First-principles data

crystal	symmetry	case	functional	calculated minimum direct energy gap [eV]
CsKAuP	P21/m	at 2 GPa	HSE06 hybrid DFT	1.351